Simulation summary

We ran DFT (r2SCAN) on zirconium titanium nitride (Zr₂TiN₄) (Pnma) and found that its mass density is 5.84 g/cm^3, its energy relative to competing phases is 55 meV/atom and its cohesive energy per atom is 6.75 eV/atom. When AgCdBS3 (Cc) is calculated with r2SCAN+rVV10, the mass density is 4.66 g/cm^3, the energy relative to competing phases is 38 meV/atom and the cohesive energy per atom is 3.79 eV/atom. When ZnSiS₃ (P4₂/mnm) is calculated with DFT (r2SCAN), the mass density is 2.84 g/cm^3, the energy relative to competing phases is 13 meV/atom and the cohesive energy per atom is 3.84 eV/atom. We ran r2SCAN+rVV10 on yttrium bismuth telluride (Y₃Bi₂Te) (Immm) and found that its mass density is 7.37 g/cm^3, its energy relative to competing phases is -1 meV/atom, its cohesive energy per atom is 4.73 eV/atom and its DOS at the Fermi level is 0.32 per eV per atom. We ran DFT (r2SCAN) on titanium molybdenum sulfide (TiMo₆S₈) (P1) and found that its mass density is 5.43 g/cm^3, its energy relative to competing phases is 13 meV/atom and its cohesive energy per atom is 5.05 eV/atom. We ran r2SCAN+U on lithium cobalt gallium oxide (LiCo₄GaO₈) (P6₃mc) and found that its mass density is 5.91 g/cm^3 and its energy relative to competing phases is 75 meV/atom. When Sc₆Si₁₀O₂₉ (P-1) is calculated with DFT (r2SCAN), the mass density is 3.30 g/cm^3, the energy relative to competing phases is 25 meV/atom and the cohesive energy per atom is 6.71 eV/atom. We ran DFT (r2SCAN) on LaAcBeS4 (Imma) and found that its mass density is 4.58 g/cm^3, its energy relative to competing phases is 390 meV/atom and its cohesive energy per atom is 5.06 eV/atom. When Sr₃CaAl₂Ir₂SbAsO₆ (P4mm) is calculated with DFT (r2SCAN), the mass density is 7.06 g/cm^3 and the energy relative to competing phases is 81 meV/atom. When palladium gold oxide (Pd₇Au₂O₁₀) (P-1) is calculated with DFT (r2SCAN), the mass density is 8.66 g/cm^3, the energy relative to competing phases is 37 meV/atom, the cohesive energy per atom is 3.79 eV/atom and the DOS at the Fermi level is 0.14 per eV per atom. We ran DFT (r2SCAN) on lead bismuth oxide (PbBi₆O₁₂) (P1) and found that its mass density is 9.39 g/cm^3, its energy relative to competing phases is 41 meV/atom and its cohesive energy per atom is 3.81 eV/atom. When magnesium beryllium oxide (MgBeO₂) (I-42d) is calculated with r2SCAN+rVV10, the mass density is 3.02 g/cm^3, the energy relative to competing phases is 159 meV/atom and the cohesive energy per atom is 5.72 eV/atom. When (NH₄)₂BiTeF₃ (P3m1) is calculated with optB86b-vdW, the mass density is 3.64 g/cm^3 and the energy relative to competing phases is 39 meV/atom. When PtSbAs (P2₁3) is calculated with DFT (r2SCAN), the mass density is 10.61 g/cm^3, the energy relative to competing phases is 19 meV/atom and the cohesive energy per atom is 4.24 eV/atom. When Cs₂SnGeTe₄ (C2) is calculated with r2SCAN+rVV10, the mass density is 5.14 g/cm^3, the energy relative to competing phases is 47 meV/atom and the cohesive energy per atom is 3.03 eV/atom. When indium nitride (InN) (Pbca) is calculated with DFT (r2SCAN), the mass density is 6.55 g/cm^3, the energy relative to competing phases is 54 meV/atom and the cohesive energy per atom is 3.63 eV/atom. In the lab, InN (P63mc) shows a cohesive energy of 3.86 eV per atom (heats of formation). In the lab, InN (wurtzite, P63mc) shows a density of 6810 kg/m³ (300 K). When LiSi₃As₃ (C2/m) is calculated with r2SCAN+rVV10, the mass density is 3.19 g/cm^3, the energy relative to competing phases is 20 meV/atom and the cohesive energy per atom is 3.84 eV/atom. We ran r2SCAN+rVV10 on Dy6MgSc2HfS14 (P2/m) and found that its mass density is 5.22 g/cm^3, its energy relative to competing phases is 80 meV/atom and its DOS at the Fermi level is 0.23 per eV per atom. When HfOS (P4/nmm) is calculated with r2SCAN+rVV10, the mass density is 9.37 g/cm^3, the energy relative to competing phases is 33 meV/atom and the cohesive energy per atom is 7.03 eV/atom. We ran DFT (r2SCAN) on Mn₅SiB₂ (I4/mcm) and found that its mass density is 6.64 g/cm^3, its energy relative to competing phases is 28 meV/atom, its cohesive energy per atom is 4.50 eV/atom and its DOS at the Fermi level is 0.52 per eV per atom. We ran r2SCAN+rVV10 on Ge₃Ir₂Te₃ (R-3) and found that its mass density is 9.04 g/cm^3, its energy relative to competing phases is 36 meV/atom and its cohesive energy per atom is 4.72 eV/atom. We ran DFT (r2SCAN) on SrMg₂InGaN₄ (P4₂/m) and found that its mass density is 5.04 g/cm^3, its energy relative to competing phases is 24 meV/atom and its cohesive energy per atom is 3.98 eV/atom. When ZrMnCo₄Zn₂ intermetallic (R-3m) is calculated with DFT (r2SCAN), the mass density is 8.26 g/cm^3, the energy relative to competing phases is 131 meV/atom, the cohesive energy per atom is 3.93 eV/atom and the DOS at the Fermi level is 0.41 per eV per atom. We ran r2SCAN+rVV10 on Ag₂Pb₂Te₂Se (R-3m) and found that its mass density is 8.11 g/cm^3, its energy relative to competing phases is 20 meV/atom and its cohesive energy per atom is 3.24 eV/atom.